Simulation summary

rhombohedral ordered Ba$_{0.5}$Sr$_{0.5}$F [R$\bar{3}$m, No. 166] by DFT-PBEsol -> elastic Debye temperature 222.9 K
trigonal SrSn$_2$S$_3$ [P$\bar{3}$m1, No. 164] by DFT-PBEsol -> elastic Debye temperature 295.0 K
tetragonal Ca$_5$Bi$_2$O$_2$ [P4/mmm, No. 123] by HISS+SOC -> elastic Debye temperature 305.5 K
Y2PdGa [P4/mmm] by DFT-PBEsol -> elastic Debye temperature 265.0 K